DFT results

PBE+rVV10L run on CoFe2Pt [Pmm2, orthorhombic] finished: calculated band gap = 0.00 eV
DFT-LDA run on W4MoC5 [Cm], -3% uniaxial strain along [010] finished: DOS within ~0.2 eV of EF = 0.161 states/eV per atom
DFT-LDA run on Se4VW [P-6m2, hexagonal] (remark: doubtful: it includes the strain energy of another functional's geometry) finished: E_f = -0.65 eV per atom
r²SCAN run on L11 CuNi, at a pressure of 1.5 GPa finished: DOS within ~0.2 eV of EF = 0.786 states/eV per atom, average electron speed at the Fermi level = 3.746 10⁵ m/s